DFT results

spinel cadmium indate (Fd-3m), [110] axis strained uniaxially by +1.5% / WC / strain energy E_s: 1.161 meV per atom / uniaxial stress (tension positive): 1.850 GPa
Hf₃Si₃N₈ (P-6) / PET-OMAD-S (machine-learned potential) / C44: 50.22 GPa / Poisson's ratio (Hill): 0.346 / longitudinal wave speed c_L in a polycrystal: 5.788 km s⁻¹ / aggregate shear-wave velocity V_S: 2.806 km s⁻¹ / θ_D from elastic constants: 395.4 K
HfTaSiGe (Pmn2₁) / GGA-PBE / E_f: -0.29 eV/atom
PdNiSi2 (P21), +0.5% biaxial strain in the (010) plane / GGA-PBE / mean atomic volume: 13.1 Å^3/atom
Cd4SeTe3 (P3m1), -1% biaxial strain in the (0001) plane / GLLB-SC / theoretical smallest direct gap: 0.865 eV
hexagonal yttrium orthoaluminate (P6₃/mmc) / DFT-LDA / theoretical smallest direct gap: 4.170 eV
Al₂PSb (P-4m2) / PET-OMat-S (machine-learned potential) / mean atomic volume: 25.2 Å^3/atom
SrZrO₃ (SZO) (Pnma) / GGA-PBEsol / a-axis lattice constant: 5.821 Å / b-axis lattice constant: 8.172 Å / c-axis length: 5.766 Å / density: 5.493 g cm⁻³ / average nearest-neighbour interatomic distance: 2.176 Å / closest interatomic contact involving zirconium: 2.094 Å [observed: a = 4.088 Å (on the paper's own axes), density = 5.48 g/cm³]
CdHgTe₂ (Cm), 39% unlike-species pairs, Cm ordering / GGA-PBEsol / E_f: -0.26 eV/atom
SnGe (P-6m2), (11-20) plane strained biaxially by +3%, remaining dimensions unchanged / GFN1-xTB (tight binding) / strain energy E_s: 23.20 meV per atom / direction-averaged in-plane stress σ_ip (positive for tension): 4.076 GPa
rhombohedral BTO, at p = 5 GPa / GW (G0W0 from LDA) / theoretical electronic band gap: 3.94 eV [observed: BaTiO3 (tetragonal, P4mm) at ambient pressure: band gap = 3.2 eV]
L10 AuAg, under biaxial strain of +0.5% in the (100) plane / revTPSS / near-Fermi-level density of states (DOS, window half-width ≈ 0.2 eV): 0.247 states/eV per atom / mean Fermi velocity ⟨v_F⟩: 11.54 10⁵ m/s
HfZrO₄ (HZO) (R-3m) / r²SCAN / theoretical electronic band gap: 3.97 eV
TaNbC₂ (P-6m2), under biaxial strain of +1.6% in the (0001) plane / GGA-PBEsol / near-Fermi-level density of states (DOS, window half-width ≈ 0.2 eV): 0.435 states/eV per atom / mean Fermi velocity ⟨v_F⟩: 6.261 10⁵ m/s / strain energy E_s: 10.62 meV per atom / direction-averaged in-plane stress σ_ip (positive for tension): 8.639 GPa
AlIn₂GaO₆ (P-6m2) / GGA-PBE / bulk modulus B: 175 GPa
Sr₂HfSnO₆ (P4/mmm), at p = 9 GPa / DFT-LDA / theoretical smallest direct gap: 4.497 eV